Q: What does hybrid DFT (HSE06) give for pilsenite (Bi4Te3) in No. 166 (remark: doubtful: the k-points may have missed a band edge, or a crossing of bands)?
A: The calculated energy of the lowest unoccupied state relative to the highest occupied state is 0.056 eV.

Q: What does r2SCAN+D3(BJ)-ATM give for ScZrRuIn in No. 99?
A: The calculated energy of the lowest unoccupied state relative to the highest occupied state is 0.000 eV.

Q: What does DD-r2SCANH give for Zn_Nb in ilmenite-type LiNbO3 (12.5% Zn)?
A: The calculated energy of the lowest unoccupied state relative to the highest occupied state is 3.068 eV, the total magnetization of the cell is 3 μB and the maximum local spin moment is 0.765 μB.

Q: What does hybrid DFT (HSE06) give for MgV2P2O10 in No. 12?
A: The calculated energy of the lowest unoccupied state relative to the highest occupied state is 3.598 eV and the maximum local spin moment is 0.796 μB.